At the HSE06-D3(BJ)//r2SCAN+rVV10 level, the reaction SiH2(NEt2)2 → SiH2(NEt2)* + NEt2* (dissociative adsorption) on bare α-quartz SiO2(0001), closed by siloxane bridges (1.44 nm² cell) (remark: one edge is a state of the slab's back) shows a calculated HOMO–LUMO gap of the thin slab before reaction (including surface states) of 7.71 eV, an energy of the slab's highest occupied state with respect to vacuum prior to reaction of -9.72 eV and an E_LUMO − E_vac of the slab before reaction of -2.01 eV.